Compound & Space group & System & observed & Method & Remark & Electron affinity (EA) [eV] \\
\hline
InSb2Se4Br & C2/m, No. 12 & 2D sheet, 2 layers & - & DFT (LDA) & - & 4.63 \\
wurtzite cadmium telluride & P6_3mc, No. 186 & (10-10) face, 7.9 Å film & CdTe (cubic, F-43m): electron affinity = 4.28 eV & DFT (LDA) & - & 4.21 \\
GaAlAsP & Cm, No. 8 & (010) face, 11.8 Å film & - & DFT-r2SCAN & - & 4.18 \\
magnesium metasilicate (MgSiO3) & C2/m, No. 12 & (100) face, 5.2 Å film & - & DFT-PBE & - & 3.56 \\
LiCoF4 & P2_1/c, No. 14 & (010) face, 7.2 Å film & - & r2SCAN+rVV10 & not the ground state & 7.07 \\
InGa4P5 & Cm, No. 8 & (010) face, 5.8 Å film & - & HSE06@PBE & - & 4.66 \\
corundum-type In2O3 & R-3c & (0001) surface, 4.8 Å film & In2O3 (Ia-3): electron affinity = 4.5 eV & DFT-PBE & - & 4.30 \\
rock-salt PbTe & Fm-3m & (110) surface, 11.4 Å film & PbTe (Fm-3m): electron affinity = 4.6 eV & HSE06@PBE & - & 4.11 \\